* Ti$_{2}$Si [I4/mcm]: r2SCAN meta-GGA cell volume per atom 15 Å3/atom